Computed values

According to GW (G0W0 from r2SCAN), lithium zinc germanate (Li2ZnGeO4) in Pc has a computed bandgap of 6.19 eV. According to r2SCAN+rVV10, Sb2Br9 in P-3m1 has a computed bandgap of 0.00 eV. According to DD-r2SCANH with spin-orbit coupling, Sc2WO6 in P212121 has a computed bandgap of 5.15 eV. According to DFT (r2SCAN), BeHSCl in Cc has a computed bandgap of 5.26 eV. According to r2SCAN+rVV10, PbSnCl2 in R-3m has a computed bandgap of 0.00 eV. According to DFT (PBEsol), NdPtSb in P63mc (remark: 4f levels left out) has a computed bandgap of 0.00 eV. According to hybrid DFT (HSE06), RbAlS2 in C2/c has a computed bandgap of 4.32 eV. At the hybrid DFT (HSE06) level, calcium hafnate (CaHfO3) in Ima2 shows a computed bandgap of 5.83 eV. At the DD-RSH-CAM with spin-orbit coupling level, Na2TlTaSe4 in I-42m shows a computed bandgap of 2.84 eV. At the DFT (r2SCAN) level, Ag2TaNbO6 in P21 shows a computed bandgap of 2.23 eV. At the hybrid DFT (HSE06) level, Zr3GeO8 in I-42m shows a computed bandgap of 5.72 eV. At the DFT (r2SCAN) level, CsPd6B2 in P-31m shows a computed bandgap of 0.00 eV. At the hybrid DFT (HSE06) level, SnSbSF3 in P1 shows a computed bandgap of 3.40 eV. According to DFT (r2SCAN), Hf2NiRh5 in P4/mmm has a computed bandgap of 0.00 eV. According to DFT (r2SCAN), Li2PbSiO4 in I-42m has a computed bandgap of 3.79 eV. According to G0W0 with spin-orbit coupling, CsGeIO6 in P312 has a computed bandgap of 5.63 eV.